DFT results

Formula & Symmetry & System & Functional & Remark & Result \\
\hline
V$_5$GaAl$_2$ & I4/mmm & (100) surface plane, 7.3 Å slab & HSE06 & - & DOS within ~0.2 eV of E$_F$ 0.493 states/eV per atom \\
Fe5Co6Si & Immm & - & HSE06 & doubtful: it includes the strain energy of another functional's geometry & E$_f$ -0.44 eV atom⁻¹ \\